First-principles data

| Crystal | Case | Theory | Barrier height from the separately adsorbed reactants [eV] |
|---|---|---|---|
| reaction Rh(EtCp)(chd)* + O* → Rh(cyclo[C(CHCH3)CHCHCHCH])(chd)* + OH* on Rh(100) | chd: 1,3-cyclohexadiene | RPBE//rev-vdW-DF2 | 0.78 |